Crystal	Space group	System	Functional	Median free path (heat carriers) [nm]	Median speed (heat carriers) [km/s]	Median lifetime (heat carriers) [ps]
CaCr2Se4	P2/m	at 300 K	DFT-r2SCAN	24	2.2	11